Within LAK, BaRuO4 in No. 88 (remark: not the ground state) is found to have a net spin moment of 0.3 μ_B/atom.

Within LDA+U, DyAgCu4 in No. 216 (remark: doubtful: the run may have ended in a false, metastable or unconverged electronic or spin state) is found to have a net spin moment of 0.8 μ_B/atom. Measurements on it find a saturation moment per atom of 1.47 μB (AuBe5 type, polycrystal, 4.2 K, extrapolated to infinite field, Faraday magnetization).

FeIr2Co in No. 59 was studied in DFT-LDA, where its net spin moment equals 0.5 μ_B/atom.

Within sX-LDA, neptunium tetrabromide (NpBr4) in No. 141 is found to have a net spin moment of 0.6 μ_B/atom.

Within r2SCAN meta-GGA, V2MnSn5Si in C2 (+1.2% biaxial strain in the (001) plane) is found to have a net spin moment of 0.6 μ_B/atom.

CoPd3Pt3 in No. 160 (at the lattice parameters of CoPd3Ni3) was studied in r2SCAN meta-GGA, where its net spin moment equals 0.4 μ_B/atom.

lead nickel tungstate (Pb2NiWO6) in No. 12 was studied in TASK, where its net spin moment equals 0.2 μ_B/atom.

Within DFT (PBEsol), nickel(II) fluoride (NiF2) in No. 205 (at the lattice parameters of PdF2) is found to have a net spin moment of 0.7 μ_B/atom.